First-principles data

## Sn2PbTe3 (P-3m1)
DFT-r2SCAN results
volume: 33 Å³ per atom